Simulation summary

| compound | space group | system | method | calculated band gap [eV] | lab value |
|---|---|---|---|---|---|
| Au₉InSn₂ | P2 | (001) biaxial strain, ε∥ = +3.6%, ε⊥ = 0 | r2SCAN | 0.00 | - |
| Heusler TiFe2Sn | Fm-3m | +0.5% biaxial strain in the (001) plane | LAK | 0.71 | - |
| YLuO₃ | R32 | - | HSE06@PBE | 6.12 | - |
| CoNiGeSi | Pmm2 | - | AM05 | 0.00 | - |
| AlInGa₆As₈ | I4̄2m | under uniaxial strain of -1% in the [100] direction | HSE06@PBE | 1.45 | - |
| SnSi₅Ge₆ | Pm | +1.6% strain along [100], no Poisson relaxation | HSE06@PBE | 0.76 | - |
| SiC | P6₃/mmc | - | PBE+D3(BJ) | 1.01 | SiC (α, P63mc): band gap = 3.02 eV (indirect) |
| rock salt CaS | - | -0.75% isotropic strain within the (001) plane | optB88-vdW | 2.32 | unstrained CaS (NaCl structure, Fm-3m): band gap = 4.43 eV (2 K, indirect, X-Gamma) |